Computed values

3C-SiC in F-43m, interstitial Si, 3C polytype, charge +2, Td symmetry, atom: the defect's Si, with 4 C and 6 Si as neighbours
functional: r2SCAN meta-GGA
remark: the ground state's spin is unsure; another spin is lower in r2SCAN
largest wavenumber from the one-atom partial Hessian (rest of the lattice frozen): 524 cm^-1
Einstein-oscillator wavenumber ν̃_E for one atom vibrating along its second-stiffest axis in an otherwise rigid lattice: 515 cm^-1
Einstein wavenumber along the softest principal axis (all other atoms fixed): 505 cm^-1